Relaxed structures from a DFT study of atomic H adsorbed on Al/Ir-terminated IrAl(110) precovered with 8.8 CH3 per nm²

They can include metastable forms and reference structures, such as a clean host or a free molecule. Learned potentials proposed many of the starting structures, and made any amorphous part.

A slab (Al32C9H28Ir32), relaxed in rev-vdW-DF2 with the first 32 atoms held:
101
Lattice="10.4141 0 0 -3.4714 9.8185 0 0 0 22.5" pbc="T T F"
Ir 0.868 1.227 6
Al 3.471 1.227 6
Ir 6.075 1.227 6
Al 8.678 1.227 6
Al 0 3.682 6
Ir 2.603 3.682 6
Al 5.207 3.682 6
Ir 7.81 3.682 6
Ir -0.868 6.136 6
Al 1.736 6.136 6
Ir 4.339 6.136 6
Al 6.943 6.136 6
Al -1.736 8.591 6
Ir 0.868 8.591 6
Al 3.471 8.591 6
Ir 6.075 8.591 6
Al 0 0 8.126
Ir 2.603 0 8.126
Al 5.207 0 8.126
Ir 7.81 0 8.126
Ir -0.868 2.455 8.126
Al 1.736 2.455 8.126
Ir 4.339 2.455 8.126
Al 6.943 2.455 8.126
Al -1.736 4.909 8.126
Ir 0.868 4.909 8.126
Al 3.471 4.909 8.126
Ir 6.075 4.909 8.126
Ir -2.603 7.364 8.126
Al 0 7.364 8.126
Ir 2.603 7.364 8.126
Al 5.207 7.364 8.126
Ir 0.856 1.226 10.241
Ir 6.075 1.234 10.231
Ir 2.581 3.693 10.191
Ir -0.867 6.132 10.217
Ir 4.341 6.134 10.192
Ir 0.889 8.567 10.196
Ir 6.054 8.611 10.231
Al 3.47 1.221 10.274
Al 8.682 1.249 10.309
Al -0.009 3.673 10.324
Al 5.192 3.682 10.284
Ir 7.828 3.687 10.252
Al 1.737 6.137 10.292
Al 6.943 6.141 10.303
Al -1.729 8.577 10.29
Al 3.473 8.596 10.28
Ir 7.802 0.019 12.403
Ir 4.312 2.428 12.358
Al 1.77 2.457 12.365
Al 6.889 2.467 12.368
Al -1.73 4.933 12.415
Ir 0.912 4.903 12.408
Al 3.469 4.914 12.373
Ir 6.023 4.897 12.392
Al 0.011 7.343 12.419
Al 5.212 7.324 12.357
Ir -2.589 7.351 12.397
Ir 2.62 7.405 12.382
Al -3.422 9.812 12.377
Ir -0.848 9.8 12.355
Al 1.705 9.803 12.373
Ir -0.865 2.454 12.522
H 5.266 9.085 13.521
H 0.36 0.362 14.329
C 6.918 0.68 14.32
C -0.089 1.379 14.305
C 8.754 3.511 14.296
C 3.728 2.689 14.438
H 8.476 4.591 14.353
C -0.354 9.435 14.447
H 6.535 1.708 14.457
C 5.935 4.859 14.545
C 3.008 7.336 14.515
C 7.494 7.573 14.526
C 1.029 4.877 14.562
H 6.087 0.04 14.655
H 2.794 2.186 14.728
H 7.875 3.017 14.727
H 4.067 0.06 14.777
H 0.685 1.983 14.806
H 3.65 3.728 14.78
H 3.722 8.106 14.828
H -0.338 8.377 14.758
H 5.845 3.835 14.921
H 1.965 5.292 14.932
H 5.078 5.422 14.944
H 3.408 6.38 14.875
H 6.456 7.424 14.855
H -2.587 8.541 14.909
H 2.331 0.108 15.04
H 9.458 1.309 14.97
H 4.524 2.21 15.028
H -0.846 3.441 15.016
H 0.958 3.857 14.954
H 6.83 5.31 14.977
H 0.215 5.47 15.004
H -2.308 6.815 15.04
H 2.059 7.51 15.044
H 7.719 0.546 15.058

A slab (Al32C9H28Ir32), relaxed in rev-vdW-DF2 with the first 32 atoms held:
101
Lattice="10.4141 0 0 -3.4714 9.8185 0 0 0 22.5" pbc="T T F"
Ir 0.868 1.227 6
Al 3.471 1.227 6
Ir 6.075 1.227 6
Al 8.678 1.227 6
Al 0 3.682 6
Ir 2.603 3.682 6
Al 5.207 3.682 6
Ir 7.81 3.682 6
Ir -0.868 6.136 6
Al 1.736 6.136 6
Ir 4.339 6.136 6
Al 6.943 6.136 6
Al -1.736 8.591 6
Ir 0.868 8.591 6
Al 3.471 8.591 6
Ir 6.075 8.591 6
Al 0 0 8.126
Ir 2.603 0 8.126
Al 5.207 0 8.126
Ir 7.81 0 8.126
Ir -0.868 2.455 8.126
Al 1.736 2.455 8.126
Ir 4.339 2.455 8.126
Al 6.943 2.455 8.126
Al -1.736 4.909 8.126
Ir 0.868 4.909 8.126
Al 3.471 4.909 8.126
Ir 6.075 4.909 8.126
Ir -2.603 7.364 8.126
Al 0 7.364 8.126
Ir 2.603 7.364 8.126
Al 5.207 7.364 8.126
Ir 0.857 1.24 10.208
Ir 2.613 3.655 10.244
Ir 7.8 3.684 10.211
Ir -0.86 6.125 10.192
Ir 4.309 6.151 10.217
Ir 0.871 8.599 10.232
Ir 6.103 8.581 10.191
Al 3.479 1.233 10.327
Ir 6.077 1.24 10.251
Al 8.685 1.225 10.298
Al -0.009 3.682 10.304
Al 5.2 3.671 10.314
Al 1.727 6.141 10.28
Al 6.943 6.13 10.274
Al -1.734 8.593 10.284
Al 3.48 8.597 10.276
Al 3.463 4.899 12.332
Ir -0.858 2.443 12.419
Al 1.716 2.453 12.394
Al 6.974 2.465 12.415
Ir 6.084 4.924 12.36
Al 8.67 4.901 12.402
Ir 0.844 4.971 12.377
Al -0.028 7.368 12.37
Ir 2.626 7.37 12.396
Al 5.256 7.387 12.358
Ir 7.789 7.351 12.351
Al -3.467 9.811 12.405
Ir -0.878 9.791 12.392
Al 1.73 9.793 12.389
Ir 4.343 9.791 12.363
Ir 4.369 2.448 12.531
H 3.559 6.63 13.516
C 5.627 2.126 14.334
H 2.015 2.849 14.313
C 3.125 2.919 14.275
C 1.836 8.101 14.328
H 6.73 1.972 14.36
C -2.11 6.841 14.404
C 2.239 0.084 14.525
C 0.926 5.079 14.535
C 5.662 5.353 14.45
H 1.736 9.188 14.509
C 4.779 9.382 14.463
C 9.355 2.583 14.567
H 0.872 7.677 14.642
H 3.296 3.927 14.678
H 8.292 5.77 14.669
H 5.715 6.414 14.738
H -1.142 7.229 14.748
H 4.698 4.987 14.823
H 4.697 8.324 14.756
H 5.763 9.73 14.811
H 1.645 0.946 14.857
H 5.252 1.237 14.864
H 8.544 1.954 14.947
H -1.231 3.608 14.921
H 1.856 5.551 14.875
H 0.096 5.669 14.945
H -1.759 9.018 14.885
H 3.208 0.132 15.045
H 7.489 0.103 15.048
H -0.134 2.225 15.048
H 3.441 2.197 15.03
H 5.447 3.004 14.96
H 0.851 4.091 14.994
H 6.451 4.844 15.022
H 7.527 7.314 15.02
H 2.586 7.769 15.056

A slab (Al32C9H28Ir32), relaxed in rev-vdW-DF2 with the first 32 atoms held:
101
Lattice="10.4141 0 0 -3.4714 9.8185 0 0 0 22.5" pbc="T T F"
Ir 0.868 1.227 6
Al 3.471 1.227 6
Ir 6.075 1.227 6
Al 8.678 1.227 6
Al 0 3.682 6
Ir 2.603 3.682 6
Al 5.207 3.682 6
Ir 7.81 3.682 6
Ir -0.868 6.136 6
Al 1.736 6.136 6
Ir 4.339 6.136 6
Al 6.943 6.136 6
Al -1.736 8.591 6
Ir 0.868 8.591 6
Al 3.471 8.591 6
Ir 6.075 8.591 6
Al 0 0 8.126
Ir 2.603 0 8.126
Al 5.207 0 8.126
Ir 7.81 0 8.126
Ir -0.868 2.455 8.126
Al 1.736 2.455 8.126
Ir 4.339 2.455 8.126
Al 6.943 2.455 8.126
Al -1.736 4.909 8.126
Ir 0.868 4.909 8.126
Al 3.471 4.909 8.126
Ir 6.075 4.909 8.126
Ir -2.603 7.364 8.126
Al 0 7.364 8.126
Ir 2.603 7.364 8.126
Al 5.207 7.364 8.126
Ir 0.856 1.226 10.21
Ir 6.085 1.219 10.198
Ir 2.637 3.662 10.196
Ir 7.8 3.69 10.202
Ir 4.328 6.151 10.219
Ir 0.858 8.597 10.211
Al 3.465 1.224 10.288
Al 8.679 1.239 10.29
Al 0.014 3.676 10.287
Al 5.212 3.681 10.286
Ir -0.863 6.139 10.258
Al 1.747 6.129 10.276
Al 6.962 6.141 10.309
Al -1.748 8.579 10.322
Al 3.46 8.595 10.29
Ir 6.079 8.584 10.277
Al 5.266 7.26 12.338
Al 0.008 0.042 12.392
Al 5.161 0.033 12.366
Ir 7.752 0.079 12.428
Al 1.743 2.445 12.405
Ir -0.834 2.468 12.392
Ir 4.317 2.467 12.369
Al 6.932 2.473 12.386
Ir 0.913 4.903 12.351
Al 3.498 4.895 12.412
Ir 6.104 4.874 12.404
Al 8.684 4.864 12.373
Ir 2.601 7.331 12.44
Al 0.03 7.389 12.38
Ir -0.868 9.812 12.409
Ir -2.574 7.344 12.53
H 3.906 8.301 13.153
C 6.66 8.124 14.227
H -0.584 6.029 14.269
C -1.509 6.625 14.337
C 1.558 4.447 14.399
H 5.601 7.823 14.376
H 6.604 9.217 14.402
C 4.758 2.132 14.465
C 9.222 2.909 14.493
C 2.059 7.558 14.54
C 2.419 0.143 14.56
C 7.713 0.22 14.598
C 5.904 4.984 14.558
H 1.506 3.386 14.698
H 2.563 4.798 14.692
H 4.727 1.082 14.781
H 5.718 2.544 14.794
H 8.201 2.7 14.836
H -0.955 3.938 14.787
H 1.126 7.066 14.835
H 2.415 1.18 14.917
H 4.926 4.642 14.918
H 6.058 5.994 14.943
H 8.189 6.01 14.9
H -1.272 7.514 14.936
H 1.989 8.608 14.854
H -1.958 9.481 14.939
H 8.662 0.608 14.972
H 6.918 0.876 14.972
H 3.974 2.659 15.029
H 6.662 4.337 15.024
H 4.076 9.051 15.043
H -0.193 9.463 15.033
H -0.513 2.255 15.061
H 0.854 4.98 15.057
H 2.866 7.087 15.121
H 7.172 7.731 15.11

A slab (Al32C9H28Ir32), relaxed in rev-vdW-DF2 with the first 32 atoms held:
101
Lattice="10.4141 0 0 -3.4714 9.8185 0 0 0 22.5" pbc="T T F"
Ir 0.868 1.227 6
Al 3.471 1.227 6
Ir 6.075 1.227 6
Al 8.678 1.227 6
Al 0 3.682 6
Ir 2.603 3.682 6
Al 5.207 3.682 6
Ir 7.81 3.682 6
Ir -0.868 6.136 6
Al 1.736 6.136 6
Ir 4.339 6.136 6
Al 6.943 6.136 6
Al -1.736 8.591 6
Ir 0.868 8.591 6
Al 3.471 8.591 6
Ir 6.075 8.591 6
Al 0 0 8.126
Ir 2.603 0 8.126
Al 5.207 0 8.126
Ir 7.81 0 8.126
Ir -0.868 2.455 8.126
Al 1.736 2.455 8.126
Ir 4.339 2.455 8.126
Al 6.943 2.455 8.126
Al -1.736 4.909 8.126
Ir 0.868 4.909 8.126
Al 3.471 4.909 8.126
Ir 6.075 4.909 8.126
Ir -2.603 7.364 8.126
Al 0 7.364 8.126
Ir 2.603 7.364 8.126
Al 5.207 7.364 8.126
Ir 0.857 1.226 10.241
Ir 6.076 1.234 10.231
Ir 2.582 3.693 10.191
Ir -0.866 6.131 10.217
Ir 4.342 6.134 10.192
Ir 0.889 8.567 10.196
Ir 6.053 8.612 10.231
Al 3.471 1.221 10.274
Al 8.683 1.25 10.31
Al -0.008 3.673 10.324
Al 5.193 3.682 10.284
Ir 7.828 3.687 10.252
Al 1.738 6.137 10.292
Al 6.944 6.141 10.303
Al -1.728 8.577 10.29
Al 3.473 8.597 10.28
Ir 7.803 0.02 12.403
Ir 4.311 2.428 12.358
Al 1.77 2.456 12.364
Al 6.889 2.468 12.368
Al -1.73 4.933 12.416
Ir 0.913 4.904 12.408
Al 3.47 4.914 12.372
Ir 6.024 4.897 12.393
Al 0.011 7.342 12.419
Al 5.212 7.324 12.358
Ir -2.589 7.351 12.396
Ir 2.62 7.406 12.382
Al -3.422 9.813 12.376
Ir -0.848 9.799 12.354
Al 1.705 9.803 12.373
Ir -0.863 2.456 12.522
H 5.267 9.086 13.522
H 0.36 0.363 14.33
C 6.92 0.691 14.317
C -0.085 1.382 14.306
C 8.761 3.516 14.298
C 3.737 2.68 14.441
H 8.482 4.596 14.354
C -0.35 9.428 14.444
H 6.542 1.721 14.453
C 5.937 4.859 14.545
C 3.002 7.343 14.517
C 7.493 7.575 14.525
C 1.048 4.87 14.56
H 6.085 0.056 14.654
H 2.806 2.174 14.732
H 7.884 3.023 14.732
H 4.073 0.048 14.775
H 0.691 1.983 14.805
H 3.657 3.718 14.786
H 3.704 8.122 14.831
H -0.338 8.37 14.754
H 5.848 3.836 14.923
H 1.99 5.274 14.927
H 5.08 5.422 14.945
H 3.415 6.393 14.877
H 6.454 7.426 14.854
H -2.588 8.544 14.906
H 2.337 0.101 15.039
H 9.463 1.315 14.973
H 4.537 2.202 15.028
H -0.836 3.449 15.015
H 0.968 3.851 14.953
H 6.832 5.312 14.976
H 0.242 5.473 15.008
H -2.309 6.818 15.04
H 2.049 7.502 15.043
H 7.72 0.556 15.057
